formula, space group, theory, result
orthorhombic CuCrHfS4, Imma, r2SCAN, bulk modulus 92 GPa
triclinic NaV3O6, P-1, HSE06, computed band gap 1.58 eV
ZrCuZn11, C2/m, r2SCAN, states at the Fermi level 0.19 per eV per atom
cubic Hf6InBi, Pm-3, r2SCAN, net magnetic moment 0.12 μB per atom